Computed values

Ba2Pd2TeSe (space group C2/m, no. 12)
functional: r2SCAN
mass per unit volume: 6.972 g cm⁻³
average nearest-neighbor distance ⟨dNN⟩: 2.891 Å
lattice constant a: 19.52 Å
lattice parameter b: 4.627 Å
c lattice constant: 8.026 Å
conventional unit cell angle β: 114.2 degrees

CoNi7 (space group Fm-3m)
functional: r2SCAN
mass per unit volume: 9.211 g cm⁻³
average nearest-neighbor distance ⟨dNN⟩: 2.465 Å
lattice constant a: 6.971 Å
Ni-site bond length averaged over the 12 nearest neighbours: 2.465 Å

In2Ni2Te (space group P-6m2)
functional: PBEsol
mass per unit volume: 7.989 g cm⁻³
average nearest-neighbor distance ⟨dNN⟩: 2.643 Å
lattice constant a: 3.971 Å
c lattice constant: 7.223 Å
In-site bond length averaged over the 9 nearest neighbours: 2.877 Å

TiMoSi4 (space group F222)
functional: r2SCAN
mass per unit volume: 5.192 g cm⁻³
average nearest-neighbor distance ⟨dNN⟩: 2.503 Å
lattice constant a: 4.663 Å
lattice parameter b: 8.250 Å
c lattice constant: 8.519 Å
Mo-site bond length averaged over the 10 nearest neighbours: 2.656 Å

CuAl2Se3Cl (space group Cm, no. 8)
functional: r2SCAN
mass per unit volume: 3.845 g cm⁻³
average nearest-neighbor distance ⟨dNN⟩: 2.320 Å
lattice constant a: 12.77 Å
lattice parameter b: 3.862 Å
c lattice constant: 6.897 Å
conventional unit cell angle β: 98.15 degrees

Ti3MoRu2 (space group P4/mmm)
functional: r2SCAN
mass per unit volume: 8.238 g cm⁻³
average nearest-neighbor distance ⟨dNN⟩: 2.672 Å
lattice constant a: 3.078 Å
c lattice constant: 9.396 Å
Ru-site bond length averaged over the 14 nearest neighbours: 2.847 Å

ordered Si0.5Ge0.5 (space group Pmma, no. 51)
functional: r2SCAN
mass per unit volume: 3.915 g cm⁻³
average nearest-neighbor distance ⟨dNN⟩: 2.386 Å
lattice constant a: 3.922 Å
lattice parameter b: 3.927 Å
c lattice constant: 5.546 Å
Si-site bond length averaged over the 4 nearest neighbours: 2.386 Å

Mg6ZnGa (space group I4/mmm, no. 139)
functional: r2SCAN
mass per unit volume: 2.873 g cm⁻³
average nearest-neighbor distance ⟨dNN⟩: 2.935 Å
lattice constant a: 4.397 Å
c lattice constant: 16.79 Å
Zn-site bond length averaged over the 8 nearest neighbours: 2.877 Å